Computed values

[PBEsol] monoclinic AlCoNa2O4 (C2/m) (remark: doubtful): ε_∞ (isotropic average) = 4.784, zero-frequency electronic refractive index (directional average) = 2.187
[PBE] monoclinic ordered Ta0.5Nb0.5P2 (010) (Cm), 9.7 Å thick film: calculated energy band gap = 0.00 eV
[PBE0] monoclinic ordered Zr0.5Ti0.5SiO4 (Pm), nitrogen substitutional on oxygen (site 5 of 6), doped with 6.25% nitrogen (remark: doubtful): calculated maximum bandgap in the neighbourhood of the Fermi energy = 3.820 eV
[PBEsol0] HfTiSi2Te8, sheet: calculated energy band gap = 1.82 eV
[PBE] monoclinic CdPb2Se5SnZn (Cm): density = 6.793 g/cm^3, avg. NN distance r_NN = 2.765 Å, lattice parameter along the a axis = 13.92 Å, b-axis lattice constant = 4.103 Å, c-axis length = 10.51 Å, ∠(a, c) of the conventional cell = 115.8 degrees
[r²SCAN] trigonal Cd5S3Se3Zn (P3m1), chlorine substitutional on sulfur (next to 4 Cd), 1 in every 9 substituted: lattice parameter along the a axis = 4.207 Å, c-axis length = 20.83 Å, average distance from the dopant site to its 4 nearest neighbors = 2.781 Å, per-atom volume change ΔV/V_0 = 1.739 %
[SevenNet-l3i5 (machine-learned potential)] Pt (001), 21.8 Å thick film: γ_surf = 1.63 J m-2; vs expt.: Pt (Fm-3m): mean surface energy 2.28 J/m² (solid at melting point)
[SevenNet-l3i5 (machine-learned potential)] trigonal ordered Mg0.125Cd0.375Zn0.5O (P3m1), neutral oxygen monovacancy (next to 3 Cd and 1 Zn), 32-site supercell, all Δμ = 0 relative to the elemental phases: ΔE_f = 2.38 eV
[LDA] tetragonal ordered MgS0.5Se0.5 (P-4m2), neutral magnesium monovacancy, 32-site supercell, all Δμ = 0 relative to the elemental phases (remark: doubtful: it includes the strain energy of another functional's geometry): ΔE_f = 5.90 eV
[PBE] L21 AlAu2Mn (110), 6.8 Å thick film: average DOS within approximately ±0.2 eV of the Fermi level = 0.491 states/eV per atom, spin polarisation in the vicinity of the Fermi level = -17.30 %, largest atomic spin magnetic moment = 3.946 Bohr magnetons
[SevenNet-0 (machine-learned potential)] wurtzite CdTe (10-10) (P6_3mc), 16.1 Å thick film: γ_surf = 0.16 J m-2
[HSE06@PBE] tetragonal CaLi2O4Si (100) (I-42m), 12.6 Å thick film (remark: doubtful: the cell may not be fully relaxed): calculated smallest direct gap = 5.554 eV
[RPBE] orthorhombic Ge2Pt (100) (Pnnm), 11.6 Å thick film (remark: doubtful: it includes the strain energy of another functional's geometry): γ_surf = 1.28 J m-2
[SCAN] monoclinic S4WZr (Pc), antimony substitutional on sulfur (next to 5 S, 2 W and 2 Zr), doped with 6.25% antimony: average DOS within approximately ±0.4 eV of the Fermi level = 0.409 states/eV per atom
[PET-MAD-S 1.6 (machine-learned potential)] orthorhombic Ca2MgPdZn (Imm2): atomic volume = 23.8 Å³/atom
[rVV10] rhombohedral AsGaP2Se6 (R3), free-standing 2D crystal, 1 monolayer: energy of cleavage = 0.32 J m-2
[PBEsol+D3(BJ)] triclinic ordered ZnSi0.75Ge0.25N2 (P1), carbon substitutional on nitrogen (site 6 of 8), 1 in every 16 substituted (remark: doubtful: it includes the strain energy of another functional's geometry): substitution energy = 4.52 eV
[RPBE] monoclinic ordered PtGe0.5Si0.5 (010) (P2_1/m), 3.7 Å thick film (remark: doubtful: it includes the strain energy of another functional's geometry): γ_surf = 0.84 J m-2
[PBE+D3(BJ)] monoclinic BiInSb2Te6 (Cm): atomic volume = 31.7 Å³/atom
[PBE+D3(BJ)] BiSbSeTe2 (R3m): modulus of rigidity (Hill average) = 25.14 GPa, Young's modulus (Voigt–Reuss–Hill average) = 62.51 GPa, stiffness matrix element C11 = 82.15 GPa, stiffness matrix element C12 = 21.44 GPa, stiffness matrix element C13 = 28.25 GPa
[PBE] cubic ordered Rb2Se0.25S0.75 (Pm-3m) (remark: doubtful): hole effective mass (harmonic mean over directions) = 2.944 m_e
[PBE+D3(BJ)] monoclinic ordered Cd0.5Zn0.5Cl2 (C2/m), free-standing 2D crystal, 1 monolayer: avg. NN distance r_NN = 2.515 Å, thickness d from the bottommost to the topmost atom = 2.885 Å, lattice parameter along the a axis = 3.691 Å, b-axis lattice constant = 6.450 Å
[LDA] ZnO (F-43m), (110) surface, 6.4 Å film (remark: doubtful: it includes the strain energy of another functional's geometry): γ_surf = 1.18 J m-2
[TPSS] cubic BrH4N (110) (P-43m), 11.2 Å thick film: ionization energy = 5.62 eV
[PBEsol] InGa3O6 (R3), Si substituting for Ga (site 3 of 3), 1 in 12: lattice parameter along the a axis = 5.145 Å, c-axis length = 13.65 Å, average distance from the dopant site to its 6 nearest neighbors = 1.851 Å, per-atom volume change ΔV/V_0 = 0.007 %
[revPBE] hexagonal MoPb2 (0001) (P6_422), 12.6 Å thick film (remark: doubtful: the cell's symmetry or starting geometry may have kept it from a lower structure): E_vac − E_F = 3.68 eV
[PBE] orthorhombic AsIn3Sb2 (010) (Imm2), 6.8 Å thick film: calculated energy band gap = 0.43 eV
[PET-OMAD-S (machine-learned potential)] Hf2TiN3 (P-3m1), (10-10) surface, 10.9 Å film: γ_surf = 2.87 J m-2
[LAK] trigonal SSeZr (P3m1), free-standing 2D crystal, 4L: ionization energy = 6.15 eV
[optB88-vdW] monoclinic AuI3Rb (C2/m): heat of formation = -1.02 eV atom⁻¹
[MS2] tetragonal GaO4P (100) (I-4), 7.5 Å thick film (remark: doubtful: it includes the strain energy of another functional's geometry): γ_surf = 0.91 J m-2
[LDA] 4H-Ge (0001), 20.0-Å-thick slab passivated with hydrogen: ionization energy = 3.76 eV